Calculated properties

La3Ir2C2I2 (Immm) was studied in r2SCAN+rVV10, where its calculated band gap equals 0.00 eV.
Within HSE, Th2(CN2)N2 (P63/mmc) is found to have a calculated band gap of 3.13 eV.